First-principles data

Formula  Space group  System  Method  Remark  Substitutional energy [eV]
B1 hafnium mononitride  -  C_N, on 1 of 16 sublattice sites  DFT-PBEsol  -  1.3
Cd8Se5Te3  Cm  Br_Se (site 1 of 5), on 1 of 10 sublattice sites  DFT-PBEsol  -  0.5
GeSi4C5  I-4  In_Ge, on 1 of 4 sublattice sites  PET-OMAD-S (machine-learned potential)  -  2.3
Au5Sn  R32  Cd_Sn, on 1 of 4 sublattice sites  DFT-PBEsol  doubtful  0.0
W2MoSi6  Immm  Ge substituting for Si (next to 1 Mo, 5 Si and 4 W), 1 in 18  PET-OMat-S (machine-learned potential)  -  0.7
Ge3Si3N8  Pm  S substituting for N (site 7 of 8), 1 in 16  DFT-PBE  -  3.4
Ni3Cu3Sb2  P-4m2  Pb_Sb (next to 8 Cu and 4 Ni), on 1 of 8 sublattice sites  DFT-PBEsol  -  0.9
TaSiC2  R3m  P_C (next to 3 Si and 1 Ta), on 1 of 14 sublattice sites  DFT-PBEsol  -  -0.4
Ba2ScTaO6  Amm2  P_O (next to 2 Ta), on 1 of 18 sublattice sites  SevenNet-0 (machine-learned potential)  -  5.8
HfZrN2  P4/mmm  Ta substituting for Zr, under -0.8% of biaxial strain in the (001) plane, 1 in 8  PET-OMat-S (machine-learned potential)  -  1.6
BaThTe4  C2/m  S_Te (next to 1 Te), on 1 of 24 sublattice sites  DFT-r2SCAN  -  -0.3
MgSc2Se4  I41/amd  Bi substituting for Mg, 1 in 4  DFT (LDA)  -  3.1
CoSi2  R-3m  Fe substituting for Co, under -2.25% of biaxial strain in the (111) plane, 1 in 8  DFT-PBEsol  -  0.6
WMoSSe3  P3m1  I_S, on 1 of 4 sublattice sites  SevenNet-l3i5 (machine-learned potential)  doubtful: it includes the strain energy of another functional's geometry  1.1
rhodochrosite (manganese(II) carbonate)  -  Cu_Mn, on 1 of 8 sublattice sites  DFT-PBEsol  -  1.9
MoVSe4  P-6m2  Cr_Mo, on 1 of 4 sublattice sites  PET-OMat-S (machine-learned potential)  doubtful: it includes the strain energy of another functional's geometry  0.7